Cu3Ti3NbO12 (copper titanium niobium oxide) in R-3
functional: r2SCAN
V_zz at the Cu nucleus: -14.5 ×10²¹ V/m²
electric field gradient asymmetry η at the copper nucleus: 0.01
magnitude of the Cu quadrupole coupling constant: 77.1 MHz
max. NQR freq. (Cu): 38.5 MHz
V_zz at the Ti nucleus: 3.70 ×10²¹ V/m²
electric field gradient asymmetry η at the titanium nucleus: 0.57

TiNiRh4Zn2 intermetallic in P4/mmm
functional: r2SCAN
V_zz at the Ti nucleus: -0.31 ×10²¹ V/m²
electric field gradient asymmetry η at the titanium nucleus: 0.00
magnitude of the Ti quadrupole coupling constant: 1.85 MHz
max. NQR freq. (Ti): 0.395 MHz
V_zz at the Ni nucleus: 1.24 ×10²¹ V/m²
electric field gradient asymmetry η at the nickel nucleus: 0.00

NaAcH2F6 in C2/c
functional: r2SCAN
V_zz at the H nucleus: 1.00 ×10²¹ V/m²
electric field gradient asymmetry η at the hydrogen nucleus: 0.09
magnitude of the H quadrupole coupling constant: 0.069 MHz
max. NQR freq. (H): 0.054 MHz

C18H16N2O6 in P-1
functional: r2SCAN+rVV10
V_zz at the N nucleus: -9.24 ×10²¹ V/m²
electric field gradient asymmetry η at the nitrogen nucleus: 0.45
magnitude of the N quadrupole coupling constant: 4.56 MHz
max. NQR freq. (N): 3.94 MHz

CsEuVS4 (cesium europium vanadium sulfide) in P21/m
functional: r2SCAN+rVV10
V_zz at the Cs nucleus: 5.21 ×10²¹ V/m²
electric field gradient asymmetry η at the cesium nucleus: 0.45
magnitude of the Cs quadrupole coupling constant: 0.432 MHz
max. NQR freq. (Cs): 0.091 MHz
V_zz at the Eu nucleus: 8.37 ×10²¹ V/m²
electric field gradient asymmetry η at the europium nucleus: 0.71

Y3CAs in Cmcm
functional: r2SCAN
V_zz at the C nucleus: -0.34 ×10²¹ V/m²
electric field gradient asymmetry η at the carbon nucleus: 0.70
V_zz at the As nucleus: -7.99 ×10²¹ V/m²
electric field gradient asymmetry η at the arsenic nucleus: 0.44
magnitude of the As quadrupole coupling constant: 60.1 MHz
max. NQR freq. (As): 31.0 MHz

Cu2Ru3O8 in C2/m
functional: r2SCAN+U
V_zz at the Cu nucleus: -14.6 ×10²¹ V/m²
electric field gradient asymmetry η at the copper nucleus: 0.15
magnitude of the Cu quadrupole coupling constant: 77.9 MHz
max. NQR freq. (Cu): 39.1 MHz

RhPdZnSn in I-4m2
functional: r2SCAN
V_zz at the Rh nucleus: 3.37 ×10²¹ V/m²
electric field gradient asymmetry η at the rhodium nucleus: 0.00
V_zz at the Pd nucleus: 4.87 ×10²¹ V/m²
electric field gradient asymmetry η at the palladium nucleus: 0.00
magnitude of the Pd quadrupole coupling constant: 77.7 MHz
max. NQR freq. (Pd): 23.3 MHz